Q: What does BEEF-vdW give for the (110) surface of Ta2Nb2CrN5 in I4mm (6.5 Å film) (remark: not the ground state; doubtful: it includes the strain energy of another functional's geometry)?
A: The surface formation energy is 1.35 J m-2.

Task: estimate the WC result for tetragonal strontium hafnium oxide in I4/mcm.
Answer: computed maximum bandgap in the neighbourhood of the Fermi energy 3.993 eV and computed HOMO-LUMO energy gap ΔEHL 3.993 eV
In experiments on SrHfO3 (cubic perovskite, Pm-3m), the band gap is 6.1 eV.

Q: What does optB88-vdW give for monoclinic Ba2ZnO3 in C2/c?
A: The computed maximum bandgap in the neighbourhood of the Fermi energy is 2.945 eV and the computed HOMO-LUMO energy gap ΔEHL is 2.945 eV.

Q: What does HSE06 give for a neutral vacant tellurium site (next to 3 Cd and 1 Zn) in monoclinic Cd2SnZn2Te5 in Cm (30-site supercell, all Δμ = 0 relative to the elemental phases)?
A: The formation energy is 2.69 eV.